Within DFT (PBEsol), Co3NiSi4 (R3) (-4.5% uniaxial strain along [1-100], other dimensions held) is found to have a density of states within about 0.2 eV of the Fermi level of 0.384 states/eV per atom and a uniaxial stress, positive in tension of -21.25 GPa.
monoclinic ordered Mg0.5Zn0.5O (Cm, monoclinic) (+1.5% (001) biaxial strain) was studied in DFT (PBEsol), where its energy relative to the unstrained cell equals 2.811 meV/atom and its mean in-plane stress, positive in tension equals 2.609 GPa.
Mg3S2Se (P3m1) was studied in MACE-MPA-0 (machine-learned potential), where its energy of formation equals -1.35 eV/atom.
Within DFT (PBEsol), η2-AlCu (uniaxial strain ε = -0.8% along [100]) is found to have a density of states within about 0.2 eV of the Fermi level of 0.206 states/eV per atom, an energy relative to the unstrained cell of 0.535 meV/atom and a uniaxial stress, positive in tension of -1.514 GPa.
Within MACE-MPA-0 (machine-learned potential), a sheet of InSe is found to have a mean in-plane Young's modulus of the sheet of 22.90 N/m.
rhombohedral O13Pb3V4 (R3m, rhombohedral) was studied in PBE+U, where its lattice constant a equals 7.207 Å and its lattice constant c equals 17.92 Å.
cubic ordered Mg0.75Cd0.25O (Pm-3m, cubic) (+1% (001) biaxial strain) was studied in DFT (PBEsol), where its density equals 4.816 g/cm³, its mean distance to the nearest neighbour equals 2.181 Å, its shortest distance from O to its first shell of neighbours equals 2.181 Å, its longest distance from O to its first shell of neighbours equals 2.220 Å and its strain normal to the (001) plane equals -0.775 %.
Within PBE+D3(BJ), TaSnSe4 (P-3m1) is found to have an energy of formation of -0.52 eV/atom.
MnFe2Pt4Ni5 (P4mm) (-1.5% uniaxial strain along [001]) was studied in DFT (PBEsol), where its net moment equals 1.17 μB/atom.
Ti2SiO6 (C2) (-2% uniaxial strain along [001]) was studied in DFT (PBE), where its volume equals 16.7 Å³/atom.
Within LDA (VWN), trigonal Bi4GeTe7 (P-3m1, trigonal) (at 3 GPa) is found to have a calculated band gap of 0.29 eV. Experiment gives Bi4GeTe7 (P-3m1) at ambient pressure a band gap of 0.22 eV (0 K).
Within HSE06 hybrid DFT, tetragonal O8Pb5Zn3 (P4mm, tetragonal) is found to have a calculated band gap of 1.75 eV.
Within PBE+D4, rhombohedral Al2CS (R3m, rhombohedral) (uniaxial strain ε = +1% along [1-100]) is found to have a calculated smallest direct gap of 1.774 eV.
Within PET-OMat-S (machine-learned potential), monoclinic ordered GeS0.25Se0.25Te0.5 (C2/m, monoclinic) is found to have a lowest optical phonon at the zone centre (negative if imaginary) of -110.9 cm⁻¹.
tetragonal Ba2AlTaO6 (barium aluminum tantalate) (P4/mmm, tetragonal) was studied in SevenNet-l3i5+D3(BJ) (machine-learned potential), where its lowest optical phonon at the zone centre (negative if imaginary) equals 97.69 cm⁻¹.
Within DFT-LDA, famatinite Cu3SbS4 (I-42m) (-0.75% biaxial strain in the (001) plane) is found to have an energy relative to the unstrained cell of 0.542 meV/atom and a mean in-plane stress, positive in tension of -0.663 GPa.